## Au1 In5 Sc1 [No. 123]
DFT-r2SCAN results
volume: 23.4 Å³/atom